Computed values

PBE0-D3(BJ) on r2SCAN+rVV10 geometries gives the reaction B-N + H2S → B-SH + H-N of one molecule with one B-N bond in amorphous sp² network of BN (single site chosen for a low-energy TS and product: bond length 1.48 Å, B under attack bound to 3 N, departing N bound to 3 B with angles of 102° and 143° to that bond) (remark: the same calculation in r2SCAN+rVV10 missed its lab check on reaction energies; the glass is a bond-switching model; other bonds change too) a reaction energy relative to the gas-phase molecule and the pristine glass (negative = exothermic) of -2.15 eV. r2SCAN+rVV10 predicts that the reaction NH3(g) → NH2* + H* (dissociative adsorption; NH2 goes to the Ga atom and H to the N atom) at two bonded surface atoms (bare Ga and bare N) on clean GaN(10-10) surface with one substitutional silicon atom at the nearest like top-layer site not directly bonded to the reacting site (slab model with a 1.32 nm² lateral cell) (remark: not checked against measurements) has an E_rxn (product vs. separated reactants) of -2.11 eV. optB88-vdW//rev-vdW-DF2 gives IrH(PF₃)₄(ads) → Ir(PF₃)₄(ads) + H(ads) on Ir(111) at a N precoverage of 3.7 nm⁻² (slab area 1.61 × 10⁻¹⁴ cm² per cell) (remark: this method puts whole depositions too far uphill; an adsorbed state may be short-lived) a reaction energy at infinite separation of the adsorbed species of -0.53 eV. optB88-vdW//rev-vdW-DF2 gives CHCC* → CCC* + H* over the clean Al-terminated D023-ZrAl₃(110) surface (remark: not checked against measurements) a reaction energy at infinite separation of the adsorbed species of -0.27 eV. optB88-vdW//rev-vdW-DF2 gives cyclo[CH₂CHCHCHCHCHCHCH]_ads → cyclo[CCHCH₂CHCHCHCHCH]_ads + H_ads at the rhodium (100) surface (remark: not checked against measurements) a reaction energy at infinite separation of the adsorbed species of 0.34 eV. r2SCAN+rVV10 gives the etch step (*Si)2(*SiH)Si(OH) + OH(g) → Si-O-Si, with the radical bridging the two atoms whose bond has parted (OH• breaking the Si-Si back bond) on Si(100)-(2×1) slab fully H-capped at the dimers, one H per dimer atom (periodic surface cell, 1.18 nm² in area) (remark: not checked against measurements) a product energy with respect to the separated reactants of -2.38 eV. RPBE//rev-vdW-DF2 gives the elementary step CH₂CCHCHCHCHCC* → CCHCHCHCHCC* + CH₂* over Al/Cu-terminated CuAl₂(101) (θ phase) (remark: not checked against measurements) a reaction energy at infinite separation of the adsorbed species of 0.36 eV. rev-vdW-DF2 predicts that the reaction TaCp2(NH)* → TaCp2* + NH* on N-terminated ε-TaN(10-11) (remark: this method puts whole depositions too far uphill) has a reaction energy at infinite separation of the adsorbed species of -0.40 eV. RPBE//r2SCAN+rVV10 gives the reaction SiH3(NiPr2) → SiH3* + NiPr2* (dissociative adsorption) on clean (10-10) facet of wurtzite-phase ZnO (slab model with a 1.34 nm² lateral cell) (remark: not checked against measurements; charge probably enters the slab's conduction band, so it's sensitive to the k-mesh and method) a product energy referenced to the separated reactants, at the energetically preferred site found of 0.23 eV. r2SCAN+rVV10//rev-vdW-DF2 gives the reaction NiCp(NO)* → Ni(cyclo[CCHCHCHCH])(NO)* + H* on Al-terminated NiAl(100) (remark: this method puts whole depositions too far uphill; an adsorbate's ring lies on the surface, and has nearly left its metal) a reaction energy at infinite separation of the adsorbed species of -0.27 eV. ωB97M-V//r2SCAN+rVV10 with a CCSD(T) cluster correction gives the reaction O-H* + O-GeI3* → (O)2GeI2* + HI (later ligand exchange; following O-H* + GeI4 → O-GeI3* + HI; the grafted Ge is bonded to one O of the surface) on amorphous SiO₂ with 4.1 OH/nm² (slab model with a 1.45 nm² lateral cell) (remark: not checked against measurements; one patch of a glass that a learned potential made) an energy change of reaction, final state = separated products of 0.99 eV, a ΔE_r to the adsorbed product state, prior to desorption of 0.63 eV and an energy needed to release the adsorbed product into the gas phase of 0.35 eV. HSE06-D3(BJ)//r2SCAN+rVV10 with a ωB97M-V cluster correction gives the etch step (*Ge)2(*GeH)GeH + F2(g) → (*Ge)2(*GeH)GeF + HF(g) (F2 replacing H) on H-Ge(100) surface (2×1, 1 H on each dimer atom) (simulation box with 1.28 nm² in-plane area) (remark: not checked against measurements; the molecule's second half may instead land elsewhere or escape) a reaction energy from separated reactants to adsorbed products of -6.24 eV and an energy required to desorb the volatile reaction product of 0.17 eV. rev-vdW-DF2//r2SCAN+rVV10 predicts that the reaction SiH2(NEt2)2 → SiH2(NEt2)* + NEt2* (dissociative adsorption) on bare β-Si3N4(0001) (simulation box cross-sectional area: 1.50 nm2) (remark: not checked against measurements) has a ΔE from isolated reactants to the product in its lowest-energy configuration found of -4.46 eV. r2SCAN+rVV10//rev-vdW-DF2 predicts that the reaction Ru(Me-amd)2(CO)2* → Ru(Me-amd)2(CO)* + CO* on Al/Ru-terminated RuAl(110) (Me-amd: N,N'-dimethylacetamidinate) (remark: this method puts whole depositions too far uphill; the slab's lower magnetic state isn't used) has a reaction energy at infinite separation of the adsorbed species of -0.70 eV. r2SCAN+rVV10//rev-vdW-DF2 gives the reaction SiH3Cl* → SiH2Cl* + H* on Si-terminated tetragonal MoSi2(112) precovered with 5.6 I per nm² (1.24 nm² cell) (remark: not checked against measurements; the surface itself rearranges; the layer rearranges into a higher form than its reference, and a lower one may exist; an adsorbed state may be short-lived; the search may have missed a lower arrangement of the layer) a reaction energy at infinite separation of the adsorbed species of -0.07 eV. r2SCAN+rVV10//rev-vdW-DF2 predicts that the reaction Zr(N(CH3)2)3(Cp)* → Zr(CH3NCH2)(N(CH3)2)2(Cp)* + H* on Si-terminated ZrSi2(021) (axes c < a < b) (remark: this method puts whole depositions too far uphill) has a reaction energy at infinite separation of the adsorbed species of -1.28 eV.